An O atom (bonded to 1 In and 2 Ga; 3.47 Å from the defect) at an O vacancy holding one H (charge -1; as H on metal; the missing O was bonded to 2 In and 1 Zn; nearest metals In at 1.6 Å, In at 1.8 Å, Zn at 2.2 Å, Zn at 2.6 Å and In at 3.4 Å) in a-InGaZnO4 (low density, 5.24 g/cc) was studied in DFT (r2SCAN) (remark: such values missed their lab check; a learned potential made the glass; metals trap two of the electrons, and in HSE06 such forms are almost never as stable as charge +1), where its ¹⁷O quadrupolar coupling constant C_Q equals 4.53 MHz and its η (EFG) equals 0.58.